First-principles data

FeCoSi (Pnma, #62), iridium substituting for cobalt (IrCo), 25% Ir substitution / PBEsol / density of states within about 0.4 eV of the Fermi level: 1.074 states/eV per atom / spin polarisation near the Fermi level: -22.09 % / net spin moment of the cell: 5.663 μB / largest spin moment on one atom: 1.981 μB
Rb2GeCl4Br2 (I4/mmm, #139), neutral germanium vacancy (VGe), 36-atom supercell / GAM / net spin moment of the cell: 3.999 μB / largest spin moment on one atom: 0.635 μB